We ran TM on Ta5Si (No. 166) and found that its calculated band gap is 0.00 eV.
When Pt4ZnCuAl2 (Cmmm) is calculated with N12, the calculated band gap is 0.00 eV.
When Al2Ag3La (No. 65) is calculated with AM05, the calculated band gap is 0.00 eV.
Measurements on unstrained MoB (β, Cmcm) find a band gap of 0 eV (metallic, no gap). We ran HSE on β-MoB (Cmcm) (+1.2% biaxial strain in the (100) plane) and found that its calculated band gap is 0.00 eV.
When Be4SO3 (Amm2) (+1% biaxial strain in the (001) plane) is calculated with HSE, the calculated band gap is 4.26 eV.
We ran HSE on rhombohedral potassium niobate (+1% biaxial strain in the (11-20) plane) and found that its calculated band gap is 3.73 eV.
We ran DFT-LDA on Cd3Pt (No. 47) (on the lattice of PtAu3) and found that its calculated band gap is 0.00 eV.
Measurements on unstrained Ni3Al (Cu3Au type, Pm-3m) find a band gap of 0 eV (a metal, no gap). We ran PBEsol+DMFT on gamma′-trinickel aluminide (No. 221) (-1% uniaxial strain along [001]) and found that its calculated band gap is 0.00 eV.